## Br$_4$I$_2$NbO$_2$Ta (Cm)
r²SCAN+D3(BJ) results
remark: doubtful: the cell and its end members may not have kept one structure
energy of mixing ΔE$_{mix}$ (reference states: NbOBr$_2$I and TaOBr$_2$I, both in space group C2/m): -0.109 meV atom⁻¹